A Zn atom (bonded to 4 O; 2.45 Å from the defect) at an O vacancy holding one H (charge +1; as H on metal; the missing O was bonded to 3 Ga and 1 Zn; nearest metals Ga at 2.1 Å, Zn at 2.2 Å, Ga at 2.4 Å, Ga at 2.5 Å and Ga at 3.1 Å) in reduced-density amorphous InGaZnO$_4$ (ρ = 5.53 g cm⁻³) was studied in LAK on r2SCAN geometries (remark: such values missed their lab check; a learned potential made the glass; the structure isn't a minimum in HSE06), where its ⁶⁷Zn NMR quadrupolar coupling parameter C_Q equals 20.8 MHz.
CH$_3$* decomposition to CH$_2$* + H* on the Si termination of C49-TiSi$_2$(021) in the a < c < b cell setting was studied in rev-vdW-DF2 (remark: not checked against measurements), where its energy change of the surface reaction, each species adsorbed on its own equals 0.42 eV.